First-principles data

Within a collision-limit estimate on PBE0-D3(BJ), the gas-phase reaction Cr(iPr-amd)3 → Cr(iPr-amd)2 + iPr-amd (iPr-amd: N,N'-diisopropylacetamidinato) (remark: not checked against measurements) is found to have a common logarithm of an upper bound on the high-pressure-limit rate constant in s⁻¹ at 200 °C of -7.3, a common logarithm of an upper bound on the high-pressure-limit rate constant in s⁻¹ at 300 °C of -2.1 and a common logarithm of an upper bound on the high-pressure-limit rate constant in s⁻¹ at 400 °C of 1.5.